DFT results

We ran r2SCAN meta-GGA on Ta3Se [P4/nmm, No. 129] and found that its resistivity at 300 K of a square wire 8 nm wide in r2SCAN is 39.1 μΩ cm.
We ran r2SCAN meta-GGA on Ti3GaN [Cmcm, No. 63] and found that its resistivity at 300 K of a square wire 8 nm wide in r2SCAN is 20.6 μΩ cm.
When LaRhSn [P-62m, No. 189] is calculated with r2SCAN meta-GGA, the resistivity at 300 K of a square wire 8 nm wide in r2SCAN is 112.9 μΩ cm.
When Sc3ZnGa3 [Cmcm] is calculated with r2SCAN meta-GGA, the resistivity at 300 K of a square wire 8 nm wide in r2SCAN is 55.7 μΩ cm.
When Mg5In2 [Ibam, No. 72] is calculated with r2SCAN meta-GGA, the resistivity at 300 K of a square wire 8 nm wide in r2SCAN is 30.6 μΩ cm.
We ran r2SCAN meta-GGA on L12 ScAl3 [Pm-3m] and found that its resistivity at 300 K of a square wire 8 nm wide in r2SCAN is 26.3 μΩ cm.
When α-tungsten monoboride [I4_1/amd, No. 141] is calculated with r2SCAN meta-GGA, the resistivity at 300 K of a square wire 8 nm wide in r2SCAN is 25.1 μΩ cm.
We ran r2SCAN meta-GGA on LiMg3Pb2 [Pn-3m] and found that its resistivity at 300 K of a square wire 8 nm wide in r2SCAN is 64.4 μΩ cm.